| formula | symmetry | functional | remark | theoretical bandgap energy [eV] |
|---|---|---|---|---|
| Ba$_3$CeTiS$_6$ | R$\bar{3}$c | HSE06 | - | 1.99 |
| Ca$_2$MgSe$_3$ | Immm | HSE06 | - | 3.23 |
| Rb-microcline (RbAlSi$_3$O$_8$) | - | HSE06 | - | 6.80 |
| K$_2$Er$_4$Cu$_4$S$_9$ | C2/m | HSE06 | 4f levels left out | 1.86 |